DFT results

the gas-phase addition of H2 to WO2Cl2 to form WH(O)(OH)Cl2 was studied in transition-state theory with Eckart tunneling on CCSD(T)//ωB97X-D3(BJ) (remark: not checked against measurements; may be far slower at low pressure; its basis overbinds saddles with such heavy atoms, so the barrier is probably too low), where its log10 k at 100 °C (high-pressure limit, k in cm³ molecule⁻¹ s⁻¹) equals -33.1, its log10 k at 200 °C (high-pressure limit, k in cm³ molecule⁻¹ s⁻¹) equals -28.9, its log10 k at 300 °C (high-pressure limit, k in cm³ molecule⁻¹ s⁻¹) equals -25.9 and its log10 k at 400 °C (high-pressure limit, k in cm³ molecule⁻¹ s⁻¹) equals -23.9.

Within transition-state theory with Eckart tunneling on PW6B95-D3(BJ)//ωB97X-D3(BJ), the gas-phase conversion of ZrCl4 to Zr(SiH3)Cl3 via silylation by Si2H6 with release of SiH3Cl (remark: not checked against measurements) is found to have a log10 k at 100 °C (high-pressure limit, k in cm³ molecule⁻¹ s⁻¹) of -33.0, a log10 k at 200 °C (high-pressure limit, k in cm³ molecule⁻¹ s⁻¹) of -29.0, a log10 k at 300 °C (high-pressure limit, k in cm³ molecule⁻¹ s⁻¹) of -26.4 and a log10 k at 400 °C (high-pressure limit, k in cm³ molecule⁻¹ s⁻¹) of -24.6.

the gas-phase protolysis MoH2Cp2 + HCOOH → MoH2(HCOO)Cp + CpH was studied in transition-state theory with Eckart tunneling on PBE0-D3(BJ)//ωB97X-D3(BJ) (remark: the same calculation in ωB97M-V missed its lab check on rates; needs a change of spin, so may be far slower), where its log10 k_HPL (singlet pathway, T = 100 °C, k in cm³/molecule/s) equals -33.8, its log10 k_HPL (singlet pathway, T = 200 °C, k in cm³/molecule/s) equals -29.7, its log10 k_HPL (singlet pathway, T = 300 °C, k in cm³/molecule/s) equals -27.0 and its log10 k_HPL (singlet pathway, T = 400 °C, k in cm³/molecule/s) equals -25.1.

the gas-phase conversion of WF6 to W(SiCl3)F5 via silylation by Si2Cl6 with release of SiCl3F was studied in transition-state theory with Eckart tunneling on PW6B95-D3(BJ)//ωB97X-D3(BJ) (remark: not checked against measurements), where its log10 k at 100 °C (high-pressure limit, k in cm³ molecule⁻¹ s⁻¹) equals -48.4, its log10 k at 200 °C (high-pressure limit, k in cm³ molecule⁻¹ s⁻¹) equals -41.4, its log10 k at 300 °C (high-pressure limit, k in cm³ molecule⁻¹ s⁻¹) equals -36.8 and its log10 k at 400 °C (high-pressure limit, k in cm³ molecule⁻¹ s⁻¹) equals -33.6.

gas-phase ligand exchange between WCl6 and SiH2Cl2 to form WHCl5 and SiHCl3 was studied in transition-state theory with Eckart tunneling on ωB97M-V//ωB97X-D3(BJ) (remark: not checked against measurements), where its log10 k at 100 °C (high-pressure limit, k in cm³ molecule⁻¹ s⁻¹) equals -27.0, its log10 k at 200 °C (high-pressure limit, k in cm³ molecule⁻¹ s⁻¹) equals -24.4, its log10 k at 300 °C (high-pressure limit, k in cm³ molecule⁻¹ s⁻¹) equals -22.7 and its log10 k at 400 °C (high-pressure limit, k in cm³ molecule⁻¹ s⁻¹) equals -21.5.

the gas-phase silylation VOCl3 + SiH4 → VO(SiH3)Cl2 + HCl was studied in transition-state theory with Eckart tunneling on r2SCAN-D4//ωB97X-D3(BJ) (remark: not checked against measurements), where its log10 k at 100 °C (high-pressure limit, k in cm³ molecule⁻¹ s⁻¹) equals -34.6, its log10 k at 200 °C (high-pressure limit, k in cm³ molecule⁻¹ s⁻¹) equals -30.0, its log10 k at 300 °C (high-pressure limit, k in cm³ molecule⁻¹ s⁻¹) equals -26.9 and its log10 k at 400 °C (high-pressure limit, k in cm³ molecule⁻¹ s⁻¹) equals -24.6.

Within transition-state theory with Eckart tunneling on CCSD(T)//ωB97X-D3(BJ), the TiF3 + SiCl3F abstraction channel of the gas-phase TiF4 + SiCl3 reaction (remark: not checked against measurements; its basis overbinds saddles with such heavy atoms, so the barrier is probably too low) is found to have a log10 k at 100 °C (high-pressure limit, k in cm³ molecule⁻¹ s⁻¹) of -19.8, a log10 k at 200 °C (high-pressure limit, k in cm³ molecule⁻¹ s⁻¹) of -18.6, a log10 k at 300 °C (high-pressure limit, k in cm³ molecule⁻¹ s⁻¹) of -17.8 and a log10 k at 400 °C (high-pressure limit, k in cm³ molecule⁻¹ s⁻¹) of -17.2.

the gas-phase reaction between TaBr5 and atomic H yielding TaBr4 and HBr by abstraction was studied in transition-state theory with Eckart tunneling on ωB97M-V//ωB97X-D3(BJ) (remark: not checked against measurements; strong spin-orbit coupling is left out), where its log10 k at 100 °C (high-pressure limit, k in cm³ molecule⁻¹ s⁻¹) equals -12.2, its log10 k at 200 °C (high-pressure limit, k in cm³ molecule⁻¹ s⁻¹) equals -11.7, its log10 k at 300 °C (high-pressure limit, k in cm³ molecule⁻¹ s⁻¹) equals -11.4 and its log10 k at 400 °C (high-pressure limit, k in cm³ molecule⁻¹ s⁻¹) equals -11.1.

the gas-phase oxidative addition WCp2 + H2 → WH2Cp2 was studied in transition-state theory with Eckart tunneling on ωB97M-V//ωB97X-D3(BJ) (remark: this method missed its lab check on rates; spin-contaminated; needs a change of spin, so may be far slower; may be far slower at low pressure; strong spin-orbit coupling is left out), where its log10 k_HPL (singlet pathway, T = 100 °C, k in cm³/molecule/s) equals -17.9, its log10 k_HPL (singlet pathway, T = 200 °C, k in cm³/molecule/s) equals -16.5, its log10 k_HPL (singlet pathway, T = 300 °C, k in cm³/molecule/s) equals -15.5 and its log10 k_HPL (singlet pathway, T = 400 °C, k in cm³/molecule/s) equals -14.8.

the gas-phase reaction SiCl(CH3)3 + Si(OSiH3)3 → Si(CH3)3 + SiCl(OSiH3)3 (second reactant: a molecular model of an E′ centre, which is a threefold Si with an unpaired electron; surface modeled: silica) was studied in transition-state theory with Eckart tunneling on ωB97M-V//ωB97X-D3(BJ) (remark: not checked against measurements), where its log10 k at 100 °C (high-pressure limit, k in cm³ molecule⁻¹ s⁻¹) equals -25.6, its log10 k at 200 °C (high-pressure limit, k in cm³ molecule⁻¹ s⁻¹) equals -23.6, its log10 k at 300 °C (high-pressure limit, k in cm³ molecule⁻¹ s⁻¹) equals -22.3 and its log10 k at 400 °C (high-pressure limit, k in cm³ molecule⁻¹ s⁻¹) equals -21.3.

Within transition-state theory with Eckart tunneling on r2SCAN-D4//ωB97X-D3(BJ), gas-phase ligand exchange between SiH2Cl2 and Zn(C2H5)2 to form SiHCl2CH2CH3 and ZnH(C2H5) (remark: not checked against measurements) is found to have a log10 k at 100 °C (high-pressure limit, k in cm³ molecule⁻¹ s⁻¹) of -28.4, a log10 k at 200 °C (high-pressure limit, k in cm³ molecule⁻¹ s⁻¹) of -25.7, a log10 k at 300 °C (high-pressure limit, k in cm³ molecule⁻¹ s⁻¹) of -23.9 and a log10 k at 400 °C (high-pressure limit, k in cm³ molecule⁻¹ s⁻¹) of -22.6.

Within transition-state theory with Eckart tunneling on PBE0-D3(BJ)//ωB97X-D3(BJ), the gas-phase reaction between TiI4 and atomic H yielding TiI3 and HI by abstraction (remark: not checked against measurements) is found to have a log10 k at 100 °C (high-pressure limit, k in cm³ molecule⁻¹ s⁻¹) of -10.0, a log10 k at 200 °C (high-pressure limit, k in cm³ molecule⁻¹ s⁻¹) of -9.9, a log10 k at 300 °C (high-pressure limit, k in cm³ molecule⁻¹ s⁻¹) of -9.9 and a log10 k at 400 °C (high-pressure limit, k in cm³ molecule⁻¹ s⁻¹) of -9.8.

Within transition-state theory with Eckart tunneling on r2SCAN-D4//ωB97X-D3(BJ), the gas-phase reaction MoF6 + Si(NH2)4 → Mo(NH2)F5 + SiF(NH2)3 (second reactant: a molecular model of an amino group; surface modeled: silicon nitride) (remark: not checked against measurements) is found to have a log10 k at 100 °C (high-pressure limit, k in cm³ molecule⁻¹ s⁻¹) of -18.0, a log10 k at 200 °C (high-pressure limit, k in cm³ molecule⁻¹ s⁻¹) of -17.5, a log10 k at 300 °C (high-pressure limit, k in cm³ molecule⁻¹ s⁻¹) of -17.2 and a log10 k at 400 °C (high-pressure limit, k in cm³ molecule⁻¹ s⁻¹) of -16.9.

the gas-phase ligand exchange WH2Cp2 + Al(CH3)3 → WH(CH3)Cp2 + AlH(CH3)2 was studied in transition-state theory with Eckart tunneling on PBE0-D3(BJ)//ωB97X-D3(BJ) (remark: not checked against measurements), where its log10 k at 100 °C (high-pressure limit, k in cm³ molecule⁻¹ s⁻¹) equals -36.5, its log10 k at 200 °C (high-pressure limit, k in cm³ molecule⁻¹ s⁻¹) equals -32.1, its log10 k at 300 °C (high-pressure limit, k in cm³ molecule⁻¹ s⁻¹) equals -29.2 and its log10 k at 400 °C (high-pressure limit, k in cm³ molecule⁻¹ s⁻¹) equals -27.1.

Within transition-state theory with Eckart tunneling on CCSD(T)//ωB97X-D3(BJ), the protolytic elimination of HF from WOF4 + N2H4 to form WO(NH2NH)F3 in the gas phase (remark: the same calculation in ωB97M-V missed its lab check on rates; its basis overbinds saddles with such heavy atoms, so the barrier is probably too low) is found to have a log10 k at 100 °C (high-pressure limit, k in cm³ molecule⁻¹ s⁻¹) of -15.5, a log10 k at 200 °C (high-pressure limit, k in cm³ molecule⁻¹ s⁻¹) of -15.3, a log10 k at 300 °C (high-pressure limit, k in cm³ molecule⁻¹ s⁻¹) of -15.2 and a log10 k at 400 °C (high-pressure limit, k in cm³ molecule⁻¹ s⁻¹) of -15.0.

Within transition-state theory with Eckart tunneling on ωB97M-V//ωB97X-D3(BJ), the gas-phase reaction MoOCl4 + Si(CH3)(OSiH3)3 → MoO(CH3)Cl3 + SiCl(OSiH3)3 (second reactant: a molecular model of a methyl; surface modeled: a low-k organosilicate) (remark: not checked against measurements) is found to have a log10 k at 100 °C (high-pressure limit, k in cm³ molecule⁻¹ s⁻¹) of -39.2, a log10 k at 200 °C (high-pressure limit, k in cm³ molecule⁻¹ s⁻¹) of -34.4, a log10 k at 300 °C (high-pressure limit, k in cm³ molecule⁻¹ s⁻¹) of -31.3 and a log10 k at 400 °C (high-pressure limit, k in cm³ molecule⁻¹ s⁻¹) of -29.0.

gas-phase Si2H6 activation by RhCl(CO)2 through oxidative addition to yield Rh(SiH3)2Cl(CO)2 was studied in transition-state theory with Eckart tunneling on ωB97M-V//ωB97X-D3(BJ) (remark: this method missed its lab check on rates; in ωB97M-V at 300 °C it's limited by collisions, so only an upper bound; overstated, as the saddle lies below the reactants; may be far slower at low pressure), where its log10 k at 100 °C (high-pressure limit, k in cm³ molecule⁻¹ s⁻¹) equals -9.5, its log10 k at 200 °C (high-pressure limit, k in cm³ molecule⁻¹ s⁻¹) equals -9.4, its log10 k at 300 °C (high-pressure limit, k in cm³ molecule⁻¹ s⁻¹) equals -9.5 and its log10 k at 400 °C (high-pressure limit, k in cm³ molecule⁻¹ s⁻¹) equals -9.7.

the gas-phase reaction Si(CH3)3(NHSi(CH3)3) + cyclo[OSiH2OSiH2] → Si(CH3)3(NHSiH2OSiH2OSi(CH3)3) (second reactant: a molecular model of a siloxane ring of two Si; surface modeled: silica) was studied in transition-state theory with Eckart tunneling on PBE0-D3(BJ)//ωB97X-D3(BJ) (remark: not checked against measurements), where its log10 k at 100 °C (high-pressure limit, k in cm³ molecule⁻¹ s⁻¹) equals -22.4, its log10 k at 200 °C (high-pressure limit, k in cm³ molecule⁻¹ s⁻¹) equals -21.2, its log10 k at 300 °C (high-pressure limit, k in cm³ molecule⁻¹ s⁻¹) equals -20.4 and its log10 k at 400 °C (high-pressure limit, k in cm³ molecule⁻¹ s⁻¹) equals -19.8.

Within transition-state theory with Eckart tunneling on PBE0-D3(BJ)//ωB97X-D3(BJ), the gas-phase protolysis Ir(acac)(cod) + HCl → Ir(cod)Cl + Hacac (Hacac: acetylacetone (enol), acac: acetylacetonate, cod: 1,5-cyclooctadiene) (remark: the same calculation in ωB97M-V missed its lab check on rates) is found to have a log10 k at 100 °C (high-pressure limit, k in cm³ molecule⁻¹ s⁻¹) of -17.6, a log10 k at 200 °C (high-pressure limit, k in cm³ molecule⁻¹ s⁻¹) of -16.7, a log10 k at 300 °C (high-pressure limit, k in cm³ molecule⁻¹ s⁻¹) of -16.0 and a log10 k at 400 °C (high-pressure limit, k in cm³ molecule⁻¹ s⁻¹) of -15.6.

the gas-phase ligand exchange MoH2Cp2 + SiH2Cl2 → MoHCp2Cl + SiH3Cl was studied in transition-state theory with Eckart tunneling on ωB97M-V//ωB97X-D3(BJ) (remark: not checked against measurements), where its log10 k at 100 °C (high-pressure limit, k in cm³ molecule⁻¹ s⁻¹) equals -33.0, its log10 k at 200 °C (high-pressure limit, k in cm³ molecule⁻¹ s⁻¹) equals -29.1, its log10 k at 300 °C (high-pressure limit, k in cm³ molecule⁻¹ s⁻¹) equals -26.5 and its log10 k at 400 °C (high-pressure limit, k in cm³ molecule⁻¹ s⁻¹) equals -24.7.

Within transition-state theory with Eckart tunneling on CCSD(T)//ωB97X-D3(BJ), the gas-phase addition of SiH4 to MoO2F2 to form MoO(SiH3)(OH)F2 (remark: not checked against measurements; may be far slower at low pressure; its basis overbinds saddles with such heavy atoms, so the barrier is probably too low) is found to have a log10 k at 100 °C (high-pressure limit, k in cm³ molecule⁻¹ s⁻¹) of -35.8, a log10 k at 200 °C (high-pressure limit, k in cm³ molecule⁻¹ s⁻¹) of -31.1, a log10 k at 300 °C (high-pressure limit, k in cm³ molecule⁻¹ s⁻¹) of -27.9 and a log10 k at 400 °C (high-pressure limit, k in cm³ molecule⁻¹ s⁻¹) of -25.6.

Within transition-state theory with Eckart tunneling on ωB97M-V//ωB97X-D3(BJ), the gas-phase protolysis Pt(acac)2 + N2H4 → Pt(NH2NH)(acac) + Hacac (Hacac: acetylacetone (enol), acac: acetylacetonate) (remark: this method missed its lab check on rates) is found to have a log10 k at 100 °C (high-pressure limit, k in cm³ molecule⁻¹ s⁻¹) of -24.9, a log10 k at 200 °C (high-pressure limit, k in cm³ molecule⁻¹ s⁻¹) of -22.6, a log10 k at 300 °C (high-pressure limit, k in cm³ molecule⁻¹ s⁻¹) of -21.1 and a log10 k at 400 °C (high-pressure limit, k in cm³ molecule⁻¹ s⁻¹) of -20.0.

Within transition-state theory with Eckart tunneling on r2SCAN-D4//ωB97X-D3(BJ) (ωB97X-V for some structures), the gas-phase reaction MoO2Br2 + Si(NH2)4 → MoO(NHSi(NH2)3)(OH)Br2 (second reactant: a molecular model of an amino group; surface modeled: silicon nitride) (remark: not checked against measurements; another of the model's groups binds in the highest saddle, which may lie too low) is found to have a log10 k at 100 °C (high-pressure limit, k in cm³ molecule⁻¹ s⁻¹) of -22.1, a log10 k at 200 °C (high-pressure limit, k in cm³ molecule⁻¹ s⁻¹) of -20.8, a log10 k at 300 °C (high-pressure limit, k in cm³ molecule⁻¹ s⁻¹) of -19.9 and a log10 k at 400 °C (high-pressure limit, k in cm³ molecule⁻¹ s⁻¹) of -19.3.

the gas-phase protolysis WOF4 + HCl → WOClF3 + HF was studied in transition-state theory with Eckart tunneling on CCSD(T)//ωB97X-D3(BJ) (remark: the same calculation in ωB97M-V missed its lab check on rates; its basis overbinds saddles with such heavy atoms, so the barrier is probably too low), where its log10 k at 100 °C (high-pressure limit, k in cm³ molecule⁻¹ s⁻¹) equals -20.2, its log10 k at 200 °C (high-pressure limit, k in cm³ molecule⁻¹ s⁻¹) equals -18.7, its log10 k at 300 °C (high-pressure limit, k in cm³ molecule⁻¹ s⁻¹) equals -17.7 and its log10 k at 400 °C (high-pressure limit, k in cm³ molecule⁻¹ s⁻¹) equals -17.0.

the gas-phase ligand exchange Pt(MeCp)(CH3)3 + SiH2I2 → Pt(MeCp)(CH3)2I + SiH2ICH3 was studied in transition-state theory with Eckart tunneling on r2SCAN-D4//ωB97X-D3(BJ) (remark: not checked against measurements; part of the path wasn't followed, so the barrier may be higher), where its log10 k at 100 °C (high-pressure limit, k in cm³ molecule⁻¹ s⁻¹) equals -35.1, its log10 k at 200 °C (high-pressure limit, k in cm³ molecule⁻¹ s⁻¹) equals -31.3, its log10 k at 300 °C (high-pressure limit, k in cm³ molecule⁻¹ s⁻¹) equals -28.7 and its log10 k at 400 °C (high-pressure limit, k in cm³ molecule⁻¹ s⁻¹) equals -26.9.

the gas-phase reaction HfCl4 + Si(OH)(OSiH3)3 → Hf(OH)Cl3 + SiCl(OSiH3)3 (second reactant: a molecular model of a lone silanol; surface modeled: silica) was studied in transition-state theory with Eckart tunneling on r2SCAN-D4//ωB97X-D3(BJ) (remark: not checked against measurements; another of the model's groups binds in the highest saddle, which may lie too low; overstated, as the saddle lies below the reactants), where its log10 k at 100 °C (high-pressure limit, k in cm³ molecule⁻¹ s⁻¹) equals -21.3, its log10 k at 200 °C (high-pressure limit, k in cm³ molecule⁻¹ s⁻¹) equals -20.4, its log10 k at 300 °C (high-pressure limit, k in cm³ molecule⁻¹ s⁻¹) equals -19.8 and its log10 k at 400 °C (high-pressure limit, k in cm³ molecule⁻¹ s⁻¹) equals -19.3.

Within transition-state theory with Eckart tunneling on r2SCAN-D4//ωB97X-D3(BJ), gas-phase ligand exchange between Rh(CH2CHCH2)(CO)2 and BH3 to form RhH(CO)2 and BH2CH2CHCH2 (remark: not checked against measurements; in ωB97M-V at 300 °C it's limited by the products' separation, so only an upper bound; overstated, as the saddle lies below the reactants) is found to have a log10 k at 100 °C (high-pressure limit, k in cm³ molecule⁻¹ s⁻¹) of -21.0, a log10 k at 200 °C (high-pressure limit, k in cm³ molecule⁻¹ s⁻¹) of -17.9, a log10 k at 300 °C (high-pressure limit, k in cm³ molecule⁻¹ s⁻¹) of -15.9 and a log10 k at 400 °C (high-pressure limit, k in cm³ molecule⁻¹ s⁻¹) of -14.5.

the gas-phase reaction between B(CH3)3 and atomic H yielding B(CH2)(CH3)2 and H2 by abstraction was studied in transition-state theory with Eckart tunneling on PBE0-D3(BJ)//ωB97X-D3(BJ), where its log10 k at 100 °C (high-pressure limit, k in cm³ molecule⁻¹ s⁻¹) equals -11.9, its log10 k at 200 °C (high-pressure limit, k in cm³ molecule⁻¹ s⁻¹) equals -11.5, its log10 k at 300 °C (high-pressure limit, k in cm³ molecule⁻¹ s⁻¹) equals -11.2 and its log10 k at 400 °C (high-pressure limit, k in cm³ molecule⁻¹ s⁻¹) equals -11.0.

Within transition-state theory with Eckart tunneling on PW6B95-D3(BJ)//ωB97X-D3(BJ), the gas-phase protolysis HfCl4 + CH3OH → Hf(CH3O)Cl3 + HCl (remark: the same calculation in ωB97M-V missed its lab check on rates) is found to have a log10 k at 100 °C (high-pressure limit, k in cm³ molecule⁻¹ s⁻¹) of -14.4, a log10 k at 200 °C (high-pressure limit, k in cm³ molecule⁻¹ s⁻¹) of -14.3, a log10 k at 300 °C (high-pressure limit, k in cm³ molecule⁻¹ s⁻¹) of -14.1 and a log10 k at 400 °C (high-pressure limit, k in cm³ molecule⁻¹ s⁻¹) of -14.0.

the gas-phase reaction C6H5NH2 + cyclo[NHSiH2NHSiH2] → C6H5NHSiH2NHSiH2NH2 (second reactant: a molecular model of a silazane ring of two Si; surface modeled: silicon nitride) was studied in transition-state theory with Eckart tunneling on PW6B95-D3(BJ)//ωB97X-D3(BJ) (remark: not checked against measurements; a structure keeps a stray imaginary mode), where its log10 k at 100 °C (high-pressure limit, k in cm³ molecule⁻¹ s⁻¹) equals -24.9, its log10 k at 200 °C (high-pressure limit, k in cm³ molecule⁻¹ s⁻¹) equals -23.0, its log10 k at 300 °C (high-pressure limit, k in cm³ molecule⁻¹ s⁻¹) equals -21.7 and its log10 k at 400 °C (high-pressure limit, k in cm³ molecule⁻¹ s⁻¹) equals -20.8.

Within transition-state theory with Eckart tunneling on PBE0-D3(BJ)//ωB97X-D3(BJ), the gas-phase conversion of Si(OCH3)4 to CH3OSi(OCH3)(SiH3)OCH3 via silylation by SiH4 with release of CH3OH (remark: not checked against measurements) is found to have a log10 k at 100 °C (high-pressure limit, k in cm³ molecule⁻¹ s⁻¹) of -46.8, a log10 k at 200 °C (high-pressure limit, k in cm³ molecule⁻¹ s⁻¹) of -39.6, a log10 k at 300 °C (high-pressure limit, k in cm³ molecule⁻¹ s⁻¹) of -34.9 and a log10 k at 400 °C (high-pressure limit, k in cm³ molecule⁻¹ s⁻¹) of -31.5.

Within transition-state theory with Eckart tunneling on ωB97M-V//ωB97X-D3(BJ), gas-phase ligand exchange between MoF6 and SiH2Cl2 to form MoClF5 and SiH2ClF (remark: not checked against measurements) is found to have a log10 k at 100 °C (high-pressure limit, k in cm³ molecule⁻¹ s⁻¹) of -29.6, a log10 k at 200 °C (high-pressure limit, k in cm³ molecule⁻¹ s⁻¹) of -26.5, a log10 k at 300 °C (high-pressure limit, k in cm³ molecule⁻¹ s⁻¹) of -24.4 and a log10 k at 400 °C (high-pressure limit, k in cm³ molecule⁻¹ s⁻¹) of -22.9.